crystal & space group & theory & result \\
\hline
ZrVO4 (zirconium vanadium oxide) & No. 14 & r2SCAN+U & electron effective mass along the c axis 0.58 m_e; effective electron mass in the b direction 2.3 m_e \\
Hg4GeS6 & No. 9 & r2SCAN+rVV10 & calculated E_g 0.6 eV \\